Simulation summary

## 8-formula-unit perovskite BaTiO3 cell containing 2 Ga in place of Ti and 1 vacant O site, most stable of the configurations tested, unstressed P4mm structure
DD-PBE0 on r2SCAN+rVV10 geometries results
remark: not checked against measurements
calculated energy band gap: 3.77 eV

## polar orthorhombic (Pca21) HfO2 with Ba on 3.12% of the cation sites and Nb on 6.25% of the cation sites, stress-free, one quasi-random Hf29Nb2BaO64 cell
r²SCAN results
remark: not checked against measurements
calculated energy band gap (counting any defect levels): 3.21 eV

## wurtzite Al0.67Sc0.33N containing 8.33 at.% yttrium relative to total cations, (0001) growth plane, +2% biaxial strain, disorder represented by a single quasi-random Al28Sc16Y4N48 supercell
HSE06 on r2SCAN+rVV10 geometries results
remark: this method missed its lab check
calculated energy band gap (counting any defect levels): 3.92 eV

## Al-doped polar orthorhombic HfO2 (Pca2₁) with Al on 6.25% of cation sites and charge-compensating vacancies on 1.56% of O sites, (001) epitaxial film, biaxial strain of -2%, alloy modelled by one Hf30Al2O63 SQS, spatially uniform switching via a tetragonal structure
HSE06 on r2SCAN+rVV10 geometries results
calculated energy band gap (at the transition state): 5.57 eV

## wurtzite GaN with La on 8.33% of the cation sites, stress-free, one quasi-random Ga44La4N48 cell
r²SCAN results
remark: the same calculation in HSE06 missed its lab check
calculated energy band gap (counting any defect levels): 1.88 eV

## a stack of WS2, MoS2 and WS2 (bottom to top) in AbA BcB AbA stacking, sites lettered from the bottom, anions in capitals, strained to a common lattice
optB86b-vdW results
remark: not checked against measurements
calculated energy band gap: 1.15 eV

## t-phase Hf0.5Zr0.5O2 (space group P42/nmc) with 37.5 cation% Ce, zero pressure, one Ce12Hf10Zr10O64 SQS
HSE06 on r2SCAN+rVV10 geometries results
remark: not checked against measurements
calculated energy band gap (counting any defect levels): 3.78 eV

## anatase-phase TiO2 in which silicon replaces 1 of the titanium atoms in 8 formula units, P-42m phase, no external stress
r2SCAN+rVV10 results
remark: not checked against measurements
calculated energy band gap: 2.18 eV

## wurtzite GaN containing 16.7 at.% scandium relative to total cations, film orientation (0001), +1% biaxial strain, single quasi-random Ga40Sc8N48 supercell, lowest unconstrained path located for switching 48 formula units
HSE06 on r2SCAN+rVV10 geometries results
calculated energy band gap (at the transition state): 3.17 eV

## P42/nmc tetragonal HfO2, Be on 3.12% of cation sites, compensating O vacancies on 1.56% of O sites, epitaxially strained to the (001) plane of the polar phase at -2% biaxial strain, in its own lowest-energy orientation, single Hf31BeO63 SQS
r²SCAN results
remark: not checked against measurements; the tetragonal cell is distorted, and is tetragonal only on average
calculated energy band gap (counting any defect levels): 4.79 eV

## antipolar orthorhombic (Pbca) Hf0.5Zr0.5O2 with Ti on 6.25% of the cation sites, clamped to the polar phase's (111) plane at +2% biaxial strain, in its own lowest orientation, one quasi-random Hf15Zr15Ti2O64 cell
LDA results
remark: not checked against measurements
calculated energy band gap (counting any defect levels): 2.93 eV

## rock salt GaN with Ti on 18.8% of the cation sites and compensating vacancies on 6.25% of the cation sites, stress-free, one quasi-random Ga36Ti9N48 cell
r2SCAN+rVV10 results
remark: the same calculation in HSE06 missed its lab check
calculated energy band gap (counting any defect levels): 1.58 eV